Calculated properties

ωB97M-V//r2SCAN+rVV10 run on β-Ga2O3(010) slab with a fluorinated surface holding 11.6 F per nm², ligand transfer F* + CH3COCl → Cl* + CH3COF, which hands Cl to a top Ga atom (originally bonded to 3 F and 2 O), simulation cell with a 1.37 nm² cross-section parallel to the surface (remark: not checked against measurements; the ligand ends on another atom; the surface is metastable, as it has a lower form) finished: reaction energy from the deepest bound state found to the separated products = 1.10 eV
rev-vdW-DF2//r2SCAN+rVV10 run on OH-covered wurtzite ZnO(0001) with 5.6 bridging OH groups per nm², reaction O-H* + In(acac)3 → O-In(acac)2* + Hacac (first ligand exchange), cell cross-section 1.08 nm² parallel to the surface (remark: not checked against measurements; the polar slab has an unscreened field) finished: energy of reaction between isolated reactants and isolated products = -0.54 eV, reaction energy ΔE, separated reactants → separated products, at the most favorable site found = -0.73 eV, reaction energy to the adsorbed product state, referenced to the separated reactants, before desorption = -1.47 eV, energy of desorption of the gaseous product = 0.93 eV
optB88-vdW//rev-vdW-DF2 run on reaction TiCp2* + H* → Ti(Cp)* + CpH* on Si-terminated TiSi(210) (axes b < c < a) (remark: this method puts whole depositions too far uphill; the surface itself rearranges) finished: reaction energy at infinite separation of the adsorbed species = 0.49 eV
RPBE//rev-vdW-DF2 run on the reaction CH3OH* → CH2OH* + H* on Rh(111) precovered with 1.9 acac per nm², 1.57 nm² cell, acac: acetylacetonate (remark: not checked against measurements) finished: reaction energy at infinite separation of the adsorbed species = 0.38 eV
r2SCAN+rVV10 run on H/4H-SiC(000-1) at a coverage of one H on every surface C site, etch step (*Si)3CH + F2(g) → (*Si)2CHF + *SiF (F2 breaking the C-Si back bond), computational cell spanning 0.98 nm² in the surface plane (remark: not checked against measurements; on the hexagonally stacked one of this polytype's two terraces) finished: ΔE (separated reactants → product) = -2.19 eV
rev-vdW-DF2 run on Ir(CO)2* → Ir(CO)* + CO* on Ir(100) (remark: this method puts whole depositions too far uphill) finished: reaction energy at infinite separation of the adsorbed species = -0.19 eV
HSE06-D3(BJ)//r2SCAN+rVV10 run on α-cristobalite SiO2(101) with 4.9 single silanols per nm², reaction O-Ta(NMe2)4* → O-Ta(NMe2)2(NMeCH2)* + HNMe2 (hydrogen transfer between ligands; following O-H* + Ta(NMe2)5 → O-Ta(NMe2)4* + HNMe2; the grafted Ta is bonded to one O of the surface), 1.63 nm² cell (remark: not checked against measurements) finished: energy of the separated products relative to the initial state = 1.18 eV, reaction energy to the infinitely separated products, at the most favorable site found = 0.97 eV, energy of reaction to the adsorbed products, without desorption = 0.73 eV, volatile by-product desorption energy = 0.46 eV
RPBE//r2SCAN+rVV10 run on Br/Ge(100)-(2×1) with Br-Ge-Ge-Br dimers, etch step (*Ge)GeBr3 → *GeBr + GeBr2(g) (GeBr2 leaving; once the site has reacted with 2 Br2), computational cell spanning 1.28 nm² in the surface plane (remark: not checked against measurements; includes the strain of a crowded layer; may include the relief of strain in an etched pit; other bonds change too) finished: reaction energy to the pre-desorption adsorbed state = -1.97 eV